DFT results

| Formula | Case | Functional | ECN(Ti) | Mean bond length around Ti [angstrom] | ECN(N) | Mean bond length around N [angstrom] |
|---|---|---|---|---|---|---|
| rock salt Al0.67Sc0.33N with Zn on 8.33% of the cation sites and Ti on 8.33% of the cation sites | stress-free, one quasi-random Al24Sc16Ti4Zn4N48 cell | r2SCAN+rVV10 | 5.7 | 2.076 | 5.7 | 2.108 |